Computed values

Q: What does GGA-PBEsol give for AuIn2 (P4/mmm, tetragonal) (on the lattice of PdIn2)?
A: The density of states within about 0.2 eV of the Fermi energy is 0.273 states/eV per atom, the Drude plasma energy ħω_p averaged over directions is 6.858 eV, the intraband plasma frequency ω_p (E ∥ ab) is 7.310 eV, the c-axis Drude plasma frequency is 5.848 eV, the orientation-averaged ρλ product is 12.99 10⁻¹⁶ Ω m² and the product of resistivity and electron mean free path in the ab plane is 11.74 10⁻¹⁶ Ω m².

Task: estimate the rVV10 result for 1T-TiTe2 (P-3m1) (+1.5% shear strain between [1-100] and [11-20]) (remark: without LO-TO splitting).
Answer: highest optical phonon frequency at Γ 251 cm^-1

Task: estimate the DD-RSH-CAM result for K2Na2STe (P4mm, tetragonal).
Answer: calculated bandgap energy 3.57 eV

Q: What does PET-OMAD-S (machine-learned potential) give for TaNb3P4 (Cm, monoclinic)?
A: The G_VRH is 96.63 GPa, the Young's modulus (Voigt–Reuss–Hill average) is 246.4 GPa, the VRH Poisson's ratio is 0.275, the longitudinal wave velocity of the polycrystalline aggregate is 6.323 km/s, the transverse elastic wave velocity in the polycrystal is 3.521 km/s and the θ_D^el is 467.8 K.

As measured, ZrO2 (phase not stated) has a static permittivity of 25 (approximate value).
Task: estimate the r²SCAN result for ZrO2 (Pca2_1, orthorhombic).
Answer: static k value 25.8

Q: What does GGA-PBEsol give for Nb5Fe (P4/mmm, tetragonal) (+1.6% biaxial strain in the (001) plane, other dimensions held)?
A: The density of states within about 0.2 eV of the Fermi energy is 1.001 states/eV per atom, the spin polarization near the Fermi level is 5.96 %, the maximum local spin moment is 1.178 Bohr magnetons, the E_strained − E_unstrained is 10.48 meV per atom and the average in-plane normal stress (+ tensile, − compressive) is 6.273 GPa.

Task: estimate the vdW-DF2 result for HfSTe (C2/m, monoclinic).
Answer: formation energy -1.27 eV atom⁻¹

Q: What does PET-OMat-S (machine-learned potential) give for Al2NP (R3m, rhombohedral)?
A: The formation energy is -0.70 eV atom⁻¹.

Task: estimate the r²SCAN result for Ba4SeS5 (Cm, monoclinic).
Answer: m_e* 0.51 mₑ

Task: estimate the r²SCAN result for RbHgInF6 (P312, trigonal) (on the lattice of RbHgScF6).
Answer: wavenumber of the lowest-lying optical phonon at the Brillouin zone centre (negative if imaginary) 34.32 cm^-1, mean electronic dielectric constant ε_∞ 2.140, zero-frequency electronic refractive index (directional average) 1.463 and birefringence n_∥ − n_⊥ relative to the optic axis -0.090

Task: estimate the HSE result for K3Na6AsP2 (Immm, orthorhombic) (remark: doubtful: it includes the strain energy of another functional's geometry).
Answer: mixing energy relative to KNa2P and KNa2As in the Fm-3m structure 1.328 meV per atom

Q: What does HSE give for YbRu2Si2 (I4/mmm)?
A: The V/N is 16.7 Å3/atom.